amorphous In19Ge10Te65S6
functional: r²SCAN with HSE06's shift
remark: a learned potential made the glass
index of refraction at 1550 nm: 4.186

Ge0.63Zr0.3Bi0.07O1.965 glass
functional: DFT (r2SCAN)
remark: a learned potential made the glass
static dielectric constant ε0: 11.9

Si0.5Ti0.22Ge0.18K0.1O1.85 glass
functional: r²SCAN with HSE06's shift
remark: a learned potential made the glass
computed Tauc band gap: 4.98 eV
index of refraction at 633 nm: 1.628

In0.62Al0.25Ga0.08Zn0.05O1.475 glass
functional: r²SCAN+rVV10
remark: a learned potential made the glass
mass density: 5.811 g/cm^3
Young's modulus of elasticity: 109 GPa
average cation coordination number: 5.12
average bond length: 2.055 Å
ΔE_form: -2.14 eV/atom

Zn0.53Sn0.39Zr0.08O1.47 glass
functional: r²SCAN+rVV10
remark: a learned potential made the glass
mass density: 6.093 g/cm^3
Young's modulus of elasticity: 118 GPa
average cation coordination number: 5.13
average bond length: 2.046 Å
ΔE_form: -1.86 eV/atom

amorphous Al56Hf44 oxynitride with 40% N
functional: r²SCAN with HSE06's shift
remark: a learned potential made the glass
computed Tauc band gap: 4.03 eV
index of refraction at 633 nm: 2.115

Si0.47B0.27Al0.26O1.735 glass
functional: r²SCAN+rVV10
remark: a learned potential made the glass
mass density: 2.224 g/cm^3
Young's modulus of elasticity: 60.1 GPa
average cation coordination number: 3.77
average bond length: 1.604 Å
ΔE_form: -2.89 eV/atom

Ge0.4Te0.53S0.07 glass
functional: r²SCAN+rVV10
remark: a learned potential made the glass
mass density: 5.257 g/cm^3
Young's modulus of elasticity: 25.9 GPa
mean coordination number (MCN): 2.79
average bond length: 2.644 Å
ΔE_form: 0.0229 eV/atom

In0.76Zn0.18Hf0.06O1.44 glass
functional: DFT (r2SCAN)
remark: a learned potential made the glass
static dielectric constant ε0: 15.4

Ge0.22Te0.335Se0.445 glass
functional: a learned potential
mass density: 4.600 g/cm^3
number of atoms per unit volume: 29.51 atoms/nm³
average CN: 2.483

Ba0.45Te0.55O1.55 glass
functional: r²SCAN+rVV10
remark: a learned potential made the glass
mass density: 5.256 g/cm^3
Young's modulus of elasticity: 31.4 GPa
average cation coordination number: 5.25
average bond length: 2.473 Å
ΔE_form: -2.00 eV/atom

Ge0.37Se0.26S0.37 glass
functional: r²SCAN+rVV10
remark: a learned potential made the glass
mass density: 3.642 g/cm^3
Young's modulus of elasticity: 23.7 GPa
mean coordination number (MCN): 2.70
average bond length: 2.310 Å
ΔE_form: -0.240 eV/atom

Ge0.18Sb0.18Se0.64 glass
functional: r²SCAN with HSE06's shift
remark: a learned potential made the glass
index of refraction at 1550 nm: 2.729

amorphous Sb41Ga15Si13Te31
functional: r²SCAN+rVV10
remark: a learned potential made the glass
mass density: 5.450 g/cm^3
Young's modulus of elasticity: 32.0 GPa
mean coordination number (MCN): 3.17
ΔE_form: -0.00113 eV/atom

hafnium aluminum zirconium oxynitride glass (Al/(Hf+Al+Zr) = 0.26, Zr/(Hf+Al+Zr) = 0.06, N/(N+O) = 0.29)
functional: DFT (r2SCAN)
remark: a learned potential made the glass
static dielectric constant ε0: 19.4

Hf0.72La0.18Al0.1O1.86 glass
functional: r²SCAN+rVV10
remark: a learned potential made the glass
mass density: 8.197 g/cm^3
Young's modulus of elasticity: 128 GPa
average cation coordination number: 6.27
average bond length: 2.168 Å
ΔE_form: -3.70 eV/atom

Hf0.5Al0.21Si0.18Nb0.11O1.95 glass
functional: r²SCAN with HSE06's shift
remark: a learned potential made the glass
computed Tauc band gap: 4.43 eV
index of refraction at 633 nm: 1.950

Al0.4Hf0.36Ta0.24O1.92 glass
functional: DFT (r2SCAN)
remark: a learned potential made the glass
static dielectric constant ε0: 15.3

Zn0.57Mg0.2Ga0.14Al0.09O1.115 glass
functional: r²SCAN+rVV10
remark: a learned potential made the glass
mass density: 4.730 g/cm^3
Young's modulus of elasticity: 104 GPa
average cation coordination number: 4.29
average bond length: 1.959 Å
ΔE_form: -2.04 eV/atom

Fe0.74Si0.1B0.16 glass
functional: DFT (r2SCAN)
remark: a learned potential made the glass
mass density: 7.045 g/cm^3
mean coordination number (MCN): 12.1
average bond length: 2.487 Å
ΔE_form: -0.0240 eV/atom

Al0.66La0.22Y0.12O1.5 glass
functional: DFT (r2SCAN)
remark: a learned potential made the glass
static dielectric constant ε0: 12.3

Si0.49S0.51 glass
functional: r²SCAN+rVV10
remark: a learned potential made the glass
mass density: 1.961 g/cm^3
Young's modulus of elasticity: 33.2 GPa
mean coordination number (MCN): 2.98
average bond length: 2.211 Å
ΔE_form: -0.406 eV/atom

Ti0.37Zr0.3Hf0.27Ta0.06O2.03 glass
functional: r²SCAN with HSE06's shift
remark: a learned potential made the glass
computed Tauc band gap: 4.29 eV
index of refraction at 633 nm: 2.249

amorphous Si16Sn8Se55S21
functional: r²SCAN with HSE06's shift
remark: a learned potential made the glass
index of refraction at 1550 nm: 2.314

C-H-Si glass (39 at.% H and 19 at.% Si, balance C, 1.984 g/cm3)
functional: r²SCAN with HSE06's shift
remark: a learned potential made the glass; this method failed a lab check: refractive index
index of refraction at 633 nm: 2.230

La0.85Hf0.15O1.57 glass
functional: r²SCAN with HSE06's shift
remark: a learned potential made the glass
computed Tauc band gap: 5.04 eV
index of refraction at 633 nm: 2.078

Zn0.77Al0.23O1.11 glass
functional: r²SCAN with HSE06's shift
remark: a learned potential made the glass
index of refraction at 633 nm: 1.909

hafnium lanthanum zirconium oxynitride glass (La/(Hf+La+Zr) = 0.26, Zr/(Hf+La+Zr) = 0.2, N/(N+O) = 0.41)
functional: r²SCAN with HSE06's shift
remark: a learned potential made the glass
computed Tauc band gap: 3.32 eV
index of refraction at 633 nm: 2.395

Si0.59Zr0.24Al0.17O1.915 glass
functional: r²SCAN with HSE06's shift
remark: a learned potential made the glass
computed Tauc band gap: 5.87 eV
index of refraction at 633 nm: 1.656

amorphous Al73Hf27 oxide
functional: DFT (r2SCAN)
remark: a learned potential made the glass
static dielectric constant ε0: 11.0

zirconium lanthanum oxynitride glass (La/(Zr+La) = 0.21, N/(N+O) = 0.11)
functional: r²SCAN with HSE06's shift
remark: a learned potential made the glass
computed Tauc band gap: 4.15 eV
index of refraction at 633 nm: 2.238

hafnium aluminum magnesium oxynitride glass (Al/(Hf+Al+Mg) = 0.1, Mg/(Hf+Al+Mg) = 0.08, N/(N+O) = 0.05)
functional: r²SCAN with HSE06's shift
remark: a learned potential made the glass
computed Tauc band gap: 4.59 eV
index of refraction at 633 nm: 2.071